DFT results

- intermediate in the insertion reaction B(CH3)3 + GeH2 → CH3B(CH3)GeH2CH3 in the gas phase, singlet spin state, old bonds retained alongside the new: ωB97X-D3(BJ) B-C distance (bond that the reaction breaks) 1.74 Å, B-C Mayer bond order (bond that the reaction breaks) 0.81, B-Ge distance (bond that the reaction forms) 2.33 Å, B-Ge Mayer bond order (bond that the reaction forms) 0.37, Ge-C distance (bond that the reaction forms) 2.23 Å, Ge-C Mayer bond order (bond that the reaction forms) 0.43
- the reactant complex of the gas-phase ligand exchange AlH(CH3)2 + BBr3 → AlH(CH3)Br + BBr2CH3, singlet: ωB97X-D3(BJ) B-C distance (bond that the reaction forms) 3.68 Å, B-C Mayer bond order (bond that the reaction forms) 0.00